Simulation summary

We ran HSE06 on r2SCAN geometries on an O atom (bonded to 3 In and 1 Zn; 2.44 Å from the defect) at an O vacancy with one H 2.3 Å away (charge -1; as H on metal; the missing O was bonded to 1 In and 3 Zn; the metals nearest to the vacant site are In at 1.5 Å, Zn at 1.7 Å, Zn at 1.9 Å, Zn at 2.4 Å and Zn at 3.4 Å) in amorphous oxide of In and Zn in the atomic ratio 1:1 (remark: such values missed their lab check; a learned potential made the glass; it may ionize in a larger cell; metals trap two of the electrons, and in HSE06 such forms are almost never as stable as charge +1; the sign means little, as η is near 1) and found that its C_Q(¹⁷O) is 0.70 MHz.
When an O atom (bonded to 4 Zn; 3.87 Å from the defect) at an O vacancy with one H 2.1 Å away (charge +1; as H on metal; the missing O was bonded to 3 Ga; the metals nearest to the vacant site are Ga at 1.9 Å, Ga at 2.2 Å, Ga at 2.4 Å, Zn at 2.6 Å and Zn at 2.7 Å) in amorphous oxide of Ga and Zn in the atomic ratio 1:2 is calculated with HSE06 on r2SCAN geometries (remark: such values missed their lab check; a learned potential made the glass), the C_Q(¹⁷O) is 1.14 MHz.
We ran DFT-r2SCAN on an O atom (bonded to 1 In, 2 Ga and 1 Zn at 1.84 to 2.19 Å) in amorphous 1:3:6 indium-gallium-zinc oxide (defect-free, quenched sample 6) (remark: such values missed their lab check; a learned potential made the glass) and found that its C_Q(¹⁷O) is 2.78 MHz and its quadrupole asymmetry parameter η is 0.72.
When an O atom (bonded to 2 In and 2 Ga; 2.89 Å from the defect) at an O vacancy holding two H (charge +2; as one H on metal and a hydroxyl; the missing O was bonded to 1 In and 2 Ga; nearest metals Ga at 1.8 Å, Ga at 2.0 Å, In at 2.6 Å, In at 3.3 Å and In at 3.3 Å) in amorphous oxide of In and Ga in the atomic ratio 2:1 is calculated with HSE06 on r2SCAN geometries (remark: such values missed their lab check; a learned potential made the glass; includes a lasting rearrangement of the glass), the C_Q(¹⁷O) is -2.78 MHz.
When an O atom (bonded to 2 Ga and 1 Zn at 1.83 to 2.02 Å) in amorphous oxide of Ga and Zn in the atomic ratio 1:1 (defect-free, quenched sample 7) is calculated with DFT-r2SCAN (remark: such values missed their lab check; a learned potential made the glass), the C_Q(¹⁷O) is 2.64 MHz and the quadrupole asymmetry parameter η is 0.15.
We ran HSE06 on r2SCAN geometries on an O atom (bonded to 2 Ga and 2 Zn at 1.85 to 2.48 Å) in amorphous oxide of Ga and Zn in the atomic ratio 5:1 (defect-free, quenched sample 6) (remark: such values missed their lab check; a learned potential made the glass) and found that its C_Q(¹⁷O) is 4.89 MHz.
When an O atom (bonded to 1 In and 2 Ga; 3.51 Å from the defect) (the lower in coupling of 2 such) at an O vacancy (charge +2; the missing O was bonded to 2 In and 1 Ga; nearest metals In at 1.6 Å, Ga at 2.6 Å, In at 2.6 Å, Ga at 3.1 Å and Ga at 3.6 Å) in amorphous In-Ga oxide (In:Ga = 1:2) is calculated with LAK on r2SCAN geometries (remark: such values missed their lab check; a learned potential made the glass; includes a lasting rearrangement of the glass), the C_Q(¹⁷O) is 4.03 MHz.
We ran HSE06 on r2SCAN geometries on an O atom (bonded to 2 In, 1 Ga and 1 Zn; 2.82 Å from the defect) at interstitial H (charge -1; as a hydroxyl; nearest metals Zn at 2.3 Å, In at 2.4 Å, In at 2.5 Å, In at 3.0 Å and In at 3.2 Å) in amorphous 3:1:1 indium-gallium-zinc oxide (remark: such values missed their lab check; a learned potential made the glass; it may ionize in a larger cell; metals trap two of the electrons, and in HSE06 such forms are almost never as stable as charge +1) and found that its C_Q(¹⁷O) is -3.53 MHz.
We ran LAK on r2SCAN geometries on an O atom (bonded to 1 In and 2 Ga; 3.12 Å from the defect) at interstitial H (charge +1; as a hydroxyl; nearest metals Ga at 2.4 Å, Ga at 2.7 Å, Ga at 2.7 Å, Ga at 3.4 Å and In at 3.5 Å) in amorphous In-Ga-Zn oxide (In:Ga:Zn = 2:3:1) (remark: such values missed their lab check; a learned potential made the glass; the sign means little, as η is near 1) and found that its C_Q(¹⁷O) is 3.29 MHz.
We ran LAK on r2SCAN geometries on an O atom (bonded to 4 In; 2.84 Å from the defect) at interstitial H (charge +1; as a hydroxyl; nearest metals Zn at 2.4 Å, Ga at 2.5 Å, In at 2.6 Å, In at 2.8 Å and In at 2.9 Å) in amorphous 4:1:1 indium-gallium-zinc oxide (remark: such values missed their lab check; a learned potential made the glass) and found that its C_Q(¹⁷O) is -0.91 MHz.
When an O atom (bonded to 1 In and 2 Ga; 2.83 Å from the defect) at interstitial H (charge -1; as a hydroxyl; nearest metals Ga at 2.5 Å, Ga at 2.5 Å, Ga at 2.6 Å, Ga at 2.6 Å and Ga at 2.9 Å) in amorphous oxide of In and Ga in the atomic ratio 1:5 is calculated with DFT-r2SCAN (remark: such values missed their lab check; a learned potential made the glass; metals trap two of the electrons, and in HSE06 such forms are almost never as stable as charge +1; includes a lasting rearrangement of the glass), the C_Q(¹⁷O) is 5.58 MHz and the quadrupole asymmetry parameter η is 0.42.
When an O atom (bonded to 1 In and 3 Zn; 2.88 Å from the defect) at interstitial H (charge -1; as a hydroxyl; nearest metals Zn at 2.4 Å, Zn at 2.7 Å, Zn at 2.7 Å, In at 2.8 Å and In at 2.9 Å) in amorphous oxide of In and Zn in the atomic ratio 1:3 is calculated with LAK on r2SCAN geometries (remark: such values missed their lab check; a learned potential made the glass; it may ionize in a larger cell; metals trap two of the electrons, and in HSE06 such forms are almost never as stable as charge +1; includes a lasting rearrangement of the glass), the C_Q(¹⁷O) is -2.07 MHz.